* Bi3SbS6 (R3m, rhombohedral): r2SCAN mean electron effective mass 0.24 m_e
* SrAl2ZrO6 (P4/mmm, tetragonal): PBEsol mean electron effective mass 0.59 m_e
* TaNbO5 (Pmc2_1, orthorhombic), (010) plane strained biaxially by -1.5%: r2SCAN mean electron effective mass 0.81 m_e
* ScNbO4 (Cmmm, orthorhombic): PBE mean electron effective mass 0.86 m_e
* cubic perovskite CaHfO3 (Pm-3m): PBE mean electron effective mass 0.50 m_e
* BaAlSiH (P3m1, trigonal), (0001) plane strained biaxially by +0.5%: LDA mean electron effective mass 0.25 m_e
* CuGaAsCl (I2_12_12_1, orthorhombic), (100) plane strained biaxially by -1.6%: PBE (remark: doubtful: the gap is so narrow that the bands may be inverted) mean electron effective mass 0.09 m_e
* TaSbO5 (Cmcm, orthorhombic): PBEsol mean electron effective mass 0.43 m_e
* BaSrZr2O6 (R3m, rhombohedral), (0001) plane strained biaxially by +2.25%: PBEsol mean electron effective mass 0.54 m_e
* GaAl3O6 (Cm, monoclinic), under uniaxial strain of +2% in the [100] direction, other dimensions fixed: WC mean electron effective mass 0.33 m_e
* Zn3S2Se (P3m1, trigonal), ε_biax = +4.5% in the (0001) plane, all other strains zero: GLLB-SC mean electron effective mass 0.16 m_e
* HgZn3S3Se (P3m1, trigonal), +1% uniaxial deformation along [1-100]: PBEsol mean electron effective mass 0.11 m_e
* Li2AsPS6 (Cm, monoclinic), (100) plane strained biaxially by +2%: PBE+SOC mean electron effective mass 2.29 m_e
* Li2TeO3 (C2/c, monoclinic): LDA mean electron effective mass 1.74 m_e
* CaSnTi2O6 (Pmm2, orthorhombic): PBEsol (remark: doubtful) mean electron effective mass 1.05 m_e
* Li2AgCl3 (Immm, orthorhombic), (100) plane strained biaxially by +2.4%: r2SCAN+D3(BJ) mean electron effective mass 0.47 m_e
* HfZr2SiO8 (Pmm2, orthorhombic): PBEsol mean electron effective mass 0.40 m_e
* Mo4S4SeTe3 (Cm), -0.8% biaxial strain in the (100) plane: PBE+D3(BJ) mean electron effective mass 0.78 m_e
* Al4PAs2Sb (R3m, rhombohedral): PBE+D3(BJ) mean electron effective mass 0.35 m_e
* MoSeTe, two-dimensional structure, +1.5% in-plane uniaxial strain perpendicular to the shortest lattice vector, other dimensions fixed: revPBE mean electron effective mass 0.57 m_e
* Sr3HfTi2O9 (P4/mmm, tetragonal), external pressure of 12 GPa: r2SCAN mean electron effective mass 0.64 m_e
* CdMg4O5 (I-4m2, tetragonal), (001) plane strained biaxially by -2.4%: SCAN mean electron effective mass 0.42 m_e
* Ge2SeTe (Pmn21), +1.12% shear strain between [001] and [010]: r2SCAN+rVV10 mean electron effective mass 0.36 m_e
* rock-salt CaTe (Fm-3m), at 0.5 GPa: LDA mean electron effective mass 0.32 m_e